| formula | case | functional | remark | E_m(F_Cu–V_Cu) along [1̄01] [eV] | E_m(F_Cu–V_Cu) along [12̄1] [eV] | E_m of interstitial F along [1̄01] [eV] | E_m of interstitial F along [12̄1] [eV] |
|---|---|---|---|---|---|---|---|
| interface diffusion of F along the Cu(111)‖3C-SiC(111) coincidence interface (Si-terminated 3C-SiC) | matched at 13:9 surface cells, rotated by 13.9°, SiC strained by -1.4% and -1.4% | GGA-PBEsol | the same calculation in r2SCAN missed its lab check; an idealized interface | 3.10 | 3.10 | 1.28 | 1.28 |